| Crystal | System | Theory | Remark | Result |
|---|---|---|---|---|
| third intermediate in the aqueous cleavage of the Si-O bond of SiF3-OAl(OH)3⁻ (a cluster model of a silicate of Al) by HF2⁻ | 3 further explicit waters, etchant at 1 mol/L, associative path; at this point: adduct | ωB97M-V/SMD//B3LYP-D4 | continuum solvation is poor at so high a charge | Si–O(leaving group) Wiberg bond index 0.41; IAO partial charge of the central Si 1.98 e; IAO charge q(O) of the leaving atom -0.85 e |
| first intermediate in the aqueous cleavage of the Si-O bond of Si(OSiH3)2(OH)-OH (a cluster model of SiO2) by two HF | 3 further explicit waters, etchant at 1 mol/L, its parts already together, associative path; at this point: adduct | ωB97M-V/SMD//B3LYP-D4 | - | Si–O(leaving group) Wiberg bond index 0.68; IAO partial charge of the central Si 1.91 e; IAO charge q(O) of the leaving atom -0.88 e; Wiberg bond index (WBI) for the new Si-F bond 0.48 |
| SiF3–OHf(OH)3 in an aqueous environment | before any attack on the bond shown by the dash | ωB97M-V/SMD//B3LYP-D4 | - | Si–O(leaving group) Wiberg bond index 0.89; IAO partial charge of the central Si 2.12 e; IAO charge q(O) of the leaving atom -0.98 e; highest occupied MO energy -11.536 eV; LUMO eigenvalue (state may have diffuse character) 0.482 eV |
| first transition state in the aqueous cleavage of the Si-O bond of Si(OSiH3)(OH)F-OSiH3 (a cluster model of SiO2) by HF with H3PO4 | 3 further explicit waters, etchant at 1 mol/L, its parts already together, associative path; at this point: Si-F forms and H transfer | ωB97M-V/SMD//B3LYP-D4 | - | Si–O(leaving group) Wiberg bond index 0.73; IAO partial charge of the central Si 1.97 e; IAO charge q(O) of the leaving atom -1.01 e; Si-F Wiberg bond order (forming bond) 0.20 |